When La₂Al₂Se [R3̄m] is calculated with DFT (r2SCAN), the ΔH_f is -1.24 eV atom⁻¹.
We ran r2SCAN+D4 on the (001) surface of Rb3Cd2Cl7 [I4/mmm] (13.1 Å film) and found that its specific surface energy is 0.14 J/m^2.